{"compound": "C dangling bond (backed by three Si, a C adatom over a second-layer C) near the interface of SiO2 on the polar faces of 4H-SiC", "system": "in a-SiO₂ 0.4 Å from interface 1, the Si-face 4H-SiC(0001)/a-SiO₂ interface", "method": "TASK", "remark": "one site in one model; shallow levels aren't counted", "stable charge state q at EF = EV (4H-SiC) [e]": 1, "stable charge state for EF at the 4H-SiC conduction band minimum [e]": -1}